When a zinc-on-gallium antisite complexed with a substitutional nitrogen impurity at the oxygen site in InGaZnO4 (indium gallium zinc oxide) [P2/m, #10] (Ga and Zn ordered in rows, charge +3, spin 1/2, on the O site with 1 Ga and 3 In at a mean 2.15 Å, about C1 symmetry, nucleus: Zn with 4 O at 1.94 to 2.19 Å, 3.01 Å from the atom with the most spin) is calculated with r2SCAN on HSE06 geometries (remark: the isotropic part lacks core polarization), the isotropic ⁶⁷Zn hyperfine coupling a is 15.2 MHz and the axial ⁶⁷Zn hyperfine coupling b (A∥ = a + 2b) is 1.60 MHz.
When an interstitial hydrogen atom complexed with a zinc vacancy defect in wurtzite ZnO (charge 0, spin 1/2, about C1 symmetry, nucleus: Zn with 4 O at 1.93 to 2.01 Å, 2.01 Å from the atom with the most spin) is calculated with PBEsol on HSE06 geometries (remark: the isotropic part lacks core polarization), the isotropic ⁶⁷Zn hyperfine coupling a is -12.1 MHz and the axial ⁶⁷Zn hyperfine coupling b (A∥ = a + 2b) is 2.38 MHz.
We ran DD-PBE0 on HSE06 geometries on a single vacancy complexed with substitutional zinc in diamond cubic Si (charge -1, spin 1/2, about Cs symmetry, nucleus: Zn with 6 Si at 2.72 to 2.78 Å, part of the defect, 2.78 Å from the atom with the most spin) (remark: the isotropic part lacks core polarization) and found that its isotropic ⁶⁷Zn hyperfine coupling a is -32.9 MHz and its axial ⁶⁷Zn hyperfine coupling b (A∥ = a + 2b) is 1.93 MHz.